{"compound": "the reaction Hf(N(CH3)2)(NH2)(Cp)* + H* → Hf(NH2)(Cp)* + HN(CH3)2* on Hf/N-terminated HfN(100)", "method": "rev-vdW-DF2", "remark": "the saddle is only one stage's, and another may be higher; DFT didn't follow the whole path", "length of the breaking Hf-N bond in the transition state [angstrom]": 2.31, "N–H distance in the transition state, forming bond [angstrom]": 1.33, "ν‡ (magnitude of the imaginary frequency, fixed slab) [cm-1]": 1190, "net QTAIM charge on the adsorbate in the transition state [e]": -0.60, "zero-point vibrational energy correction to the forward reaction barrier [eV]": -0.09}